compound  space group  system  method  remark  As-H-Be angle [deg]
CuAu-I ordered InGaAs2  P-4m2  Be on Ga's site next to interstitial H, In and Ga in alternate (001) planes (the real alloy is mostly random), charge 0, Cs symmetry, atom: the defect's H, with 1 As and 1 Be as neighbours  DFT-r2SCAN  the cell may be too small  169